DFT results

Formula	Symmetry	Case	Theory	Remark	Result
reaction Si2Cl6* → 2 SiCl3* on Co/Si-terminated CoSi(100) precovered with 2.6 acac per nm²	-	1.56 nm² cell, acac: acetylacetonate	harmonic transition-state theory on r²SCAN+rVV10//rev-vdW-DF2	the same calculation in rev-vdW-DF2 missed its lab check on clean surfaces' barriers; a lower path, on which other bonds change too, may exist; the slab's lower magnetic state isn't used; may be too fast, as any rise to the separated fragments isn't counted	log₁₀ of the forward rate constant k_f (s⁻¹) at 200 °C -13.9; log₁₀ of the forward rate constant k_f (s⁻¹) at 300 °C -9.4; log₁₀ of the forward rate constant k_f (s⁻¹) at 400 °C -6.3; log10(reaction probability per collision from the gas) at 300 °C, site blocking by the layer ignored -22.0
monoclinic Al7BN8	No. 8	Pd at the B position (Pd_B), alloy with ordered site occupancies	r²SCAN with HSE06 band edges	less sure for a partly filled d or f shell; a charge may not be stable; the host's gap may be too narrow	(1+/2+) defect level above the top of the valence band 0.29 eV; (1+/2+) defect level below the bottom of the conduction band 4.79 eV